Computed values

transition-state theory on rev-vdW-DF2//r²SCAN+rVV10 gives MoCl5 adsorbed on a full inhibitor layer of aniline (bound by aniline + OH* → C6H6N* + H2O; 2.7 per nm²), less one molecule per cell, on amorphous TiO2 surface with an OH density of 4.1 nm⁻² (1.46 nm² cell) (remark: not checked against measurements; one patch of a glass that a learned potential made; with estimated vibrations) a Arrhenius activation energy of molecular desorption (400 °C) of 1.46 eV, a log10 of the rate constant of molecular desorption in s⁻¹ (250 °C) of 4.5, a log10 of the rate constant of molecular desorption in s⁻¹ (400 °C) of 7.6 and a log10 of the rate constant of molecular desorption in s⁻¹ (550 °C) of 9.6.

transition-state theory on optB88-vdW//r²SCAN+rVV10 predicts that tricarbonyl(trimethylenemethane)ruthenium adsorbed on a full inhibitor layer of benzenethiol (bound by PhSH → C6H5* + S* + ½ H2; 1.9 per nm²), less one molecule per cell, on clean (0001) facet of Ru (1.57 nm² cell) (remark: not checked against measurements; with estimated vibrations) has a Arrhenius activation energy of molecular desorption (250 °C) of 3.13 eV, a log10 of the rate constant of molecular desorption in s⁻¹ (150 °C) of -19.1, a log10 of the rate constant of molecular desorption in s⁻¹ (250 °C) of -11.9 and a log10 of the rate constant of molecular desorption in s⁻¹ (350 °C) of -7.1.

transition-state theory on HSE06-D3(BJ)//r²SCAN+rVV10 gives bis(ethylbenzene)molybdenum adsorbed on amorphous Si3N4 with 4.3 NH2 and 4.3 NH per nm² (1.16 nm² cell) (remark: not checked against measurements; a structure isn't fully relaxed; crowded by its periodic images; one patch of a glass that a learned potential made; the slab has a lower form) a Arrhenius activation energy of molecular desorption (250 °C) of 1.06 eV, a log10 of the rate constant of molecular desorption in s⁻¹ (150 °C) of 5.3, a log10 of the rate constant of molecular desorption in s⁻¹ (250 °C) of 7.7, a log10 of the rate constant of molecular desorption in s⁻¹ (350 °C) of 9.3 and a log10 of the rate constant of molecular desorption in s⁻¹ (450 °C) of 10.5.

transition-state theory on ωB97M-V//r²SCAN+rVV10 gives methoxo(methyl)bis(methylcyclopentadienyl)hafnium adsorbed on a full inhibitor layer of (dimethylamino)trimethylsilane (bound by SiMe3(NMe2) + H* → SiC3H9* + C2H7N; 2.5 per nm²), less one molecule per cell, on amorphous HfO2 surface with an OH density of 6.7 nm⁻² (1.19 nm² cell) (remark: not checked against measurements; one patch of a glass that a learned potential made; with estimated vibrations) a Arrhenius activation energy of molecular desorption (250 °C) of 1.24 eV, a log10 of the rate constant of molecular desorption in s⁻¹ (150 °C) of 4.0, a log10 of the rate constant of molecular desorption in s⁻¹ (250 °C) of 6.8 and a log10 of the rate constant of molecular desorption in s⁻¹ (350 °C) of 8.7.

transition-state theory on r²SCAN+rVV10 gives MoO2Cl2 adsorbed on a full inhibitor layer of phenol (bound by phenol + OH* → C6H5O* + H2O; 3.6 per nm²), less one molecule per cell, on amorphous Al2O3 surface with an OH density of 7.2 nm⁻² (1.11 nm² cell) (remark: not checked against measurements; one patch of a glass that a learned potential made; the slab has a lower form; with estimated vibrations) a Arrhenius activation energy of molecular desorption (400 °C) of 1.07 eV, a log10 of the prefactor of molecular desorption in s⁻¹ (400 °C) of 18.0, a log10 of the rate constant of molecular desorption in s⁻¹ (250 °C) of 7.7, a log10 of the rate constant of molecular desorption in s⁻¹ (400 °C) of 10.0 and a log10 of the rate constant of molecular desorption in s⁻¹ (550 °C) of 11.5.

transition-state theory on rev-vdW-DF2//r²SCAN+rVV10 predicts that MoCl5 adsorbed on a full inhibitor layer of (3-aminopropyl)triethoxysilane (bound by APTES + H* → SiC7H18NO2* + C2H6O; 1.4 per nm²), less one molecule per cell, on amorphous SiO2 surface with an OH density of 4.1 nm⁻² (1.45 nm² cell) (remark: not checked against measurements; one patch of a glass that a learned potential made; the slab has a lower form; with estimated vibrations) has a Arrhenius activation energy of molecular desorption (400 °C) of 1.26 eV, a log10 of the rate constant of molecular desorption in s⁻¹ (250 °C) of 5.8, a log10 of the rate constant of molecular desorption in s⁻¹ (400 °C) of 8.5 and a log10 of the rate constant of molecular desorption in s⁻¹ (550 °C) of 10.2.

transition-state theory on optB88-vdW//r²SCAN+rVV10 gives bis(ethylbenzene)molybdenum adsorbed on a full inhibitor layer of 3-hexyne (bound by hexyne → C6H9* + ½ H2; 3.4 per nm²) on bare W(110) (1.48 nm² cell) (remark: not checked against measurements; a structure isn't fully relaxed; with estimated vibrations) a Arrhenius activation energy of molecular desorption (250 °C) of 0.96 eV, a log10 of the rate constant of molecular desorption in s⁻¹ (150 °C) of 6.9, a log10 of the rate constant of molecular desorption in s⁻¹ (250 °C) of 9.2 and a log10 of the rate constant of molecular desorption in s⁻¹ (350 °C) of 10.6.

transition-state theory on ωB97M-V//r²SCAN+rVV10 predicts that tricarbonyl(trimethylenemethane)ruthenium adsorbed on a full inhibitor layer of acetylacetone (enol) (bound by Hacac + OH* → C5H7O2* + H2O; 3.0 per nm²), less one molecule per cell, on monoclinic ZrO2(-111), hydroxylated (4.5 bridging OH per nm²) (1.33 nm² cell) (remark: not checked against measurements; the reference layer relaxed to a lower form; with estimated vibrations) has a Arrhenius activation energy of molecular desorption (250 °C) of 0.57 eV, a log10 of the rate constant of molecular desorption in s⁻¹ (150 °C) of 10.8, a log10 of the rate constant of molecular desorption in s⁻¹ (250 °C) of 12.1 and a log10 of the rate constant of molecular desorption in s⁻¹ (350 °C) of 13.0.

transition-state theory on optB88-vdW//r²SCAN+rVV10 gives benzotriazole adsorbed on bare (100) face of TiN (1.16 nm² cell) (remark: not checked against measurements) a Arrhenius activation energy of molecular desorption (250 °C) of 1.47 eV, a log10 of the rate constant of molecular desorption in s⁻¹ (150 °C) of 0.6, a log10 of the rate constant of molecular desorption in s⁻¹ (250 °C) of 4.0, a log10 of the rate constant of molecular desorption in s⁻¹ (350 °C) of 6.2 and a log10 of the rate constant of molecular desorption in s⁻¹ (450 °C) of 7.8.

transition-state theory on optB88-vdW//r²SCAN+rVV10 predicts that SiH4 adsorbed on Si0.5Ge0.5(100)-(2×1) slab with one H adsorbed on each atom of the surface dimers (1.22 nm² cell) (remark: not checked against measurements; one random arrangement of the alloy) has a Arrhenius activation energy of molecular desorption (250 °C) of 0.16 eV, a log10 of the rate constant of molecular desorption in s⁻¹ (150 °C) of 11.8, a log10 of the rate constant of molecular desorption in s⁻¹ (250 °C) of 12.2, a log10 of the rate constant of molecular desorption in s⁻¹ (350 °C) of 12.4 and a log10 of the rate constant of molecular desorption in s⁻¹ (450 °C) of 12.6.

transition-state theory on rev-vdW-DF2//r²SCAN+rVV10 predicts that butanethiol adsorbed on w-CoO(0001) with a bridging OH density of 5.7 × 10¹⁴ cm⁻² (Co native oxide model) (1.40 nm² cell) (remark: not checked against measurements; includes a rearrangement of the surface; this method nearly closes the oxide's gap) has a Arrhenius activation energy of molecular desorption (250 °C) of 1.01 eV, a log10 of the rate constant of molecular desorption in s⁻¹ (150 °C) of 5.5, a log10 of the rate constant of molecular desorption in s⁻¹ (250 °C) of 7.8, a log10 of the rate constant of molecular desorption in s⁻¹ (350 °C) of 9.3 and a log10 of the rate constant of molecular desorption in s⁻¹ (450 °C) of 10.4.

transition-state theory on rev-vdW-DF2//r²SCAN+rVV10 predicts that tricarbonyl(trimethylenemethane)ruthenium adsorbed on a full inhibitor layer of trimethoxy(propyl)silane (bound by Si(nPr)(OMe)3 + H* → SiC5H13O2* + CH4O; 2.0 per nm²), less one molecule per cell, on a-WO3 surface (4.1 OH nm⁻²) representing the native oxide of tungsten (1.46 nm² cell) (remark: not checked against measurements; one patch of a glass that a learned potential made; with estimated vibrations) has a Arrhenius activation energy of molecular desorption (250 °C) of 0.64 eV, a log10 of the rate constant of molecular desorption in s⁻¹ (150 °C) of 10.0, a log10 of the rate constant of molecular desorption in s⁻¹ (250 °C) of 11.4 and a log10 of the rate constant of molecular desorption in s⁻¹ (350 °C) of 12.4.

transition-state theory on HSE06-D3(BJ)//r²SCAN+rVV10 gives dicarbonyl(cyclopentadienyl)(ethyl)ruthenium adsorbed on NH2/NH3-terminated AlN(0001), with NH2 on 3/4 and NH3 on 1/4 of the topmost Al atoms (1.00 nm² cell) (remark: not checked against measurements; the polar slab has an unscreened field) a Arrhenius activation energy of molecular desorption (250 °C) of 0.54 eV, a log10 of the rate constant of molecular desorption in s⁻¹ (150 °C) of 11.2 and a log10 of the rate constant of molecular desorption in s⁻¹ (250 °C) of 12.5.

transition-state theory on optB88-vdW//r²SCAN+rVV10 predicts that MoCl5 adsorbed on a full inhibitor layer of trichloro(propyl)silane (bound by Si(nPr)Cl3 → SiC3H7* + 3 Cl*; 2.0 per nm²) on clean (110) facet of Mo (1.54 nm² cell) (remark: not checked against measurements; the inhibitors move aside, over an unknown barrier; with estimated vibrations) has a Arrhenius activation energy of molecular desorption (400 °C) of 1.71 eV, a log10 of the rate constant of molecular desorption in s⁻¹ (250 °C) of 1.5, a log10 of the rate constant of molecular desorption in s⁻¹ (400 °C) of 5.2 and a log10 of the rate constant of molecular desorption in s⁻¹ (550 °C) of 7.5.

transition-state theory on r²SCAN+rVV10 gives H2O adsorbed on a full inhibitor layer of pyrrole (bound by pyrrole → C4H4N* + ½ H2; 4.0 per nm²) on clean (111) facet of Cu (1.48 nm² cell) (remark: this method missed its lab check on layers' densities and losses; includes a rearrangement of the surface) a Arrhenius activation energy of molecular desorption (250 °C) of 0.43 eV, a log10 of the prefactor of molecular desorption in s⁻¹ (250 °C) of 16.6, a log10 of the rate constant of molecular desorption in s⁻¹ (150 °C) of 11.5 and a log10 of the rate constant of molecular desorption in s⁻¹ (250 °C) of 12.5.